Computed values

## YPdGa2 (space group #63)
r²SCAN results
total magnetic moment per atom: 0.00 Bohr magnetons per atom

## Ca3Al2P4 (space group #15)
HSE06 with spin-orbit coupling where it matters, averaged at 300 K, over all directions results
average hole effective mass (HSE06): 0.41 m_e

## SrIrAl4Si2 (space group #123)
r²SCAN results
total magnetic moment per atom: 0.00 Bohr magnetons per atom

## HfTa3Si2 (space group Fmm2)
r²SCAN results
theoretical density: 13.01 g/cc
decomposition energy (negative if stable): 34 meV per atom
N(EF): 0.54 per eV per atom

## MnCo4Ge6 (space group #164)
r²SCAN results
theoretical density: 7.85 g/cc
decomposition energy (negative if stable): 231 meV per atom
cohesive energy: 4.03 eV/atom
N(EF): 0.35 per eV per atom

## V6GaSi (space group #200)
r²SCAN results
bulk modulus: 193 GPa

## wolframite-type ScTaO4 (space group P2/c)
derived from HSE06, and from the study of self-trapping (r²SCAN, with the carrier's self-interaction removed), with any spin-orbit correction results
calculated conduction band minimum relative to the small hole polaron level, with any spin-orbit correction to Eg: 4.07 eV

## TaMnPt2 (space group #139)
r²SCAN results
equilibrium crystal shape (ECS) elongation: 1.04
flatness of the Wulff polyhedron: 1
weighted surface energy of the Wulff shape: 2.18 J/m^2
E_form (5 nm NP): -0.423 eV/atom
Wulff shape sphericity Ψ: 0.94

## NbSi (space group #71)
r²SCAN results
ΔHf: -0.53 eV/atom

## HoRhSn(30-32) surface (space group #189)
r²SCAN results
surface energy per unit area: 1.27 J/m^2

## Sr8Hg8OS15 (space group #1)
HSEsol results
ΔHf: -1.29 eV/atom

## Nb3N (space group Pnma)
r²SCAN results
shear modulus: 100 GPa
tensile modulus: 258 GPa